formula  symmetry  functional  EFG tensor eigenvalue Vzz for W [×10²¹ V/m²]  W quadrupolar asymmetry parameter ηQ
WCo5Ga4  P4/mmm  r2SCAN  14.0  0.00